With r2SCAN+rVV10, we obtain for V₂Se₉ (space group No. 15) a calculated band gap of 0.89 eV.
With r2SCAN+U, we obtain for BaVAs₂O₈ (space group No. 14) an elastic constant (C46) of -8.2 GPa.
Calculations on chalcopyrite copper aluminum diselenide with r2SCAN yield a mean electron mass of 0.16 m_e.
Calculations on Sr₂Rh₅Bi₄ (space group No. 69) with r2SCAN yield an absorption of a small sphere in water (400 to 700 nm) of 19 μm²/μm³ and an absorption of a small sphere in water (700 to 1350 nm) of 6.6 μm²/μm³.
Calculations on Cs₂Mg₂BiSb (space group No. 99) with r2SCAN+rVV10 yield an electrons per atom (filled shells, Sb 5s) of 1.8, a band centre from the valence band top (filled shells, Sb 5s) of -8.37 eV, an electrons per atom (filled shells, Sb 5p) of 4.9 and a band centre from the valence band top (filled shells, Sb 5p) of -1.52 eV.
With r2SCAN, we obtain for V₅Mo₄Mn (space group No. 123) a unscreened plasma energy of free electrons of 5.66 eV, a least unscreened plasma energy over polarisations of 4.21 eV, a lowest plasmon of 11.32 eV, a plasmonic quality −ε1/ε2 at 633 nm of 0.01, a sunlight absorbed by an opaque piece of 35 % and a daylight through a 10 nm film of 15 %.
Calculations on La₂Pd₃SnGe₄ (space group No. 115) with r2SCAN yield a permittivity at 633 nm (ε1) of 0.83 and a permittivity at 633 nm (ε2) of 24.
With r2SCAN, we obtain for Na₄BiIn₃S₈ (space group No. 166) an energy above hull of 15 meV/atom, a cohesive energy of 3.37 eV/atom, a density of 4.30 g/cm³ and a formation energy with spin-orbit coupling of -1.011 eV/atom.
With r2SCAN+rVV10, we obtain for Li2TlYBr6 (space group R3) a hole mass (in the ab plane) of 2.5 m_e and a hole mass (along c) of 7.4 m_e.
With r2SCAN with spin–orbit coupling, we obtain for Ba₂TeS (space group No. 194) a valence spin splitting of 0.00 meV, a valence spin splitting coefficient α of 0.00 eV Å, a conduction spin splitting of 0.00 meV and a conduction spin splitting coefficient α of 0.00 eV Å.
Calculations on RbY₃Ag₂Te₆ (space group No. 12) with r2SCAN+rVV10 yield a nearest neighbours (Ag–Te) of 2.72 Å, a nearest neighbours (Y–Te) of 3.02 Å and a nearest neighbours (Rb–Te) of 3.48 Å.
With r2SCAN+rVV10 shifted to the HSE06 gap, we obtain for RbCeTe4 (space group P4/nbm) a refractive index at 589 nm (across c) of 4.01 and a refractive index at 589 nm (along c) of 2.63.
Calculations on CsRbSiSe₂S (space group No. 12) with r2SCAN+rVV10 yield a distance to the next valence band of 0.00 eV.
Calculations on CaScIn (space group No. 194) with r2SCAN yield a plasma frequency of 1.68 eV, a rms Fermi velocity of 4.31 ×10⁵ m/s, a resistivity times mean free path of 76.4 ×10⁻¹⁶ Ω m², a lowest plasma frequency of 1.67 eV, a highest plasma frequency of 1.70 eV and a resistivity times mean free path along best axis of 72.8 ×10⁻¹⁶ Ω m².
With r2SCAN+rVV10, we obtain for (H₃O)₂SiF₆·2H₂O (space group No. 14) a bulk modulus of 18 GPa.
With r2SCAN+rVV10, we obtain for CuGaTeSe (space group No. 9) an electron density of states mass of 0.084 m_e, an effective density of conduction states at 300 K of 6.1e+17 per cm³, a distance to the next conduction band of 1.11 eV, a hole mass of 0.47 m_e, a hole density of states mass of 0.58 m_e and an effective density of valence states at 300 K of 1.1e+19 per cm³.
With r2SCAN, we obtain for ScAl₂Ge (space group No. 139) a states at the Fermi level per eV per atom of its element (Sc 3d) of 0.45, a states at the Fermi level per eV per atom of its element (Al 3p) of 0.17, a states at the Fermi level per eV per atom of its element (Ge 4s) of 0.019 and a states at the Fermi level per eV per atom of its element (Ge 4p) of 0.15.
With r2SCAN, we obtain for Y₇Pd₂Se₂ (space group No. 44) a nearest neighbours (Y–Pd) of 2.84 Å and a nearest neighbours (Y–Se) of 2.99 Å.
Calculations on C5H8NO8PSr2 (space group P-1) with r2SCAN+rVV10 yield an electron mass within layers of 4.1 m_e, an electron density of states mass of 4.5 m_e, an effective density of conduction states at 300 K of 2.4e+20 per cm³, a distance to the next conduction band of 0.03 eV, a hole mass of 19 m_e and a hole mass within layers of 28 m_e.
Calculations on Ra₂YbAmO₆ (space group No. 225) with r2SCAN yield an energy of formation of -3.04 eV/atom.
With r2SCAN, we obtain for La6Pt13Al4 (space group Im-3m) a nearest neighbours (Pt–Al) of 2.61 Å and a nearest neighbours (La–Pt) of 2.94 Å.
Calculations on AgAl2O(BO3)2 (space group C2) with r2SCAN yield an other spins edge below the valence band top of 0.01 eV and an other spins edge above the conduction band bottom of 4.08 eV.
Calculations on Hf₅VFe₄ (space group No. 123) with r2SCAN yield a net spin moment (with spin-orbit coupling) of 0.17 μB per formula unit.
Calculations on CaLaAu10 (space group Pmmm) with r2SCAN yield a states at the Fermi level per eV per atom of its element (Ca 3d) of 0.40, a states at the Fermi level per eV per atom of its element (La 5d) of 1.02, a states at the Fermi level per eV per atom of its element (La 4f) of 0.12 and a states at the Fermi level per eV per atom of its element (Au 5d) of 0.11.